Computed values

DFT-r2SCAN predicts that rhombohedral Sc₈As₃NS₃ (R-3m) has an optical reflectivity R at 450 nm of 33 %, an optical reflectivity R at 550 nm of 30 %, an optical reflectivity R at 633 nm of 28 % and an optical reflectivity R at 650 nm of 27 %. DFT-r2SCAN predicts that LaPd2Ge2 (I4/mmm) has an optical reflectivity R at 450 nm of 35 %, an optical reflectivity R at 550 nm of 43 %, an optical reflectivity R at 633 nm of 44 % and an optical reflectivity R at 650 nm of 48 %. DFT-r2SCAN gives Y6ZnSi2 (Immm) an optical reflectivity R at 450 nm of 48 %, an optical reflectivity R at 550 nm of 49 %, an optical reflectivity R at 633 nm of 49 % and an optical reflectivity R at 650 nm of 49 %. DFT-r2SCAN predicts that Zr2Ni9Al (P4/mmm) has an optical reflectivity R at 450 nm of 60 %, an optical reflectivity R at 550 nm of 60 %, an optical reflectivity R at 633 nm of 65 % and an optical reflectivity R at 650 nm of 66 %. DFT-r2SCAN gives hexagonal Sc₄GaN₂S (P-6m2) an optical reflectivity R at 450 nm of 37 %, an optical reflectivity R at 550 nm of 40 %, an optical reflectivity R at 633 nm of 38 % and an optical reflectivity R at 650 nm of 38 %. DFT-r2SCAN gives orthorhombic LaAg (Pnma) an optical reflectivity R at 450 nm of 46 %, an optical reflectivity R at 550 nm of 54 %, an optical reflectivity R at 633 nm of 63 % and an optical reflectivity R at 650 nm of 64 %. DFT-r2SCAN predicts that rhombohedral Ti₃Pd₄ (R-3) has an optical reflectivity R at 450 nm of 45 %, an optical reflectivity R at 550 nm of 50 %, an optical reflectivity R at 633 nm of 49 % and an optical reflectivity R at 650 nm of 49 %. DFT-r2SCAN gives BaCuInSn2 (Imm2) an optical reflectivity R at 450 nm of 61 %, an optical reflectivity R at 550 nm of 59 %, an optical reflectivity R at 633 nm of 58 % and an optical reflectivity R at 650 nm of 58 %. DFT-r2SCAN predicts that CaLaIr2Zn (Imm2) has an optical reflectivity R at 450 nm of 43 %, an optical reflectivity R at 550 nm of 48 %, an optical reflectivity R at 633 nm of 51 % and an optical reflectivity R at 650 nm of 51 %. DFT-r2SCAN predicts that orthorhombic ScMg₃Pt₄ (Pmma) has an optical reflectivity R at 450 nm of 56 %, an optical reflectivity R at 550 nm of 66 %, an optical reflectivity R at 633 nm of 71 % and an optical reflectivity R at 650 nm of 71 %. DFT-r2SCAN gives MnCo3 (P-6m2) an optical reflectivity R at 450 nm of 59 %, an optical reflectivity R at 550 nm of 63 %, an optical reflectivity R at 633 nm of 63 % and an optical reflectivity R at 650 nm of 64 %. DFT-r2SCAN predicts that tetragonal CaMgP (I4/mmm) has an optical reflectivity R at 450 nm of 37 %, an optical reflectivity R at 550 nm of 39 %, an optical reflectivity R at 633 nm of 39 % and an optical reflectivity R at 650 nm of 39 %.